monoclinic ZrO$_{5}$S (C2/c)
functional: r2SCAN
stiffness matrix element C$_{44}$: 52.5 GPa
stiffness matrix element C$_{55}$: 39.5 GPa
stiffness matrix element C$_{66}$: 48.7 GPa
stiffness matrix element C$_{15}$: -29.9 GPa
stiffness matrix element C$_{25}$: -40.2 GPa
stiffness matrix element C$_{35}$: -23.5 GPa

orthorhombic Zn$_{4}$PtIr$_{2}$ (Cmmm)
functional: r2SCAN
stiffness matrix element C$_{11}$: 255 GPa
stiffness matrix element C$_{12}$: 153 GPa
stiffness matrix element C$_{13}$: 140 GPa
stiffness matrix element C$_{22}$: 303 GPa
stiffness matrix element C$_{23}$: 96.2 GPa
stiffness matrix element C$_{33}$: 279 GPa

orthorhombic YCaSi$_{2}$ (Amm2)
functional: r2SCAN
stiffness matrix element C$_{44}$: 50.8 GPa
stiffness matrix element C$_{55}$: 43.0 GPa
stiffness matrix element C$_{66}$: 72.5 GPa

tetragonal Al$_{2}$MgTe$_{4}$ (P-42m)
functional: r2SCAN+rVV10
stiffness matrix element C$_{11}$: 53.1 GPa
stiffness matrix element C$_{12}$: 37.2 GPa
stiffness matrix element C$_{13}$: 23.8 GPa
stiffness matrix element C$_{33}$: 45.9 GPa
stiffness matrix element C$_{44}$: 20.5 GPa
stiffness matrix element C$_{66}$: 32.6 GPa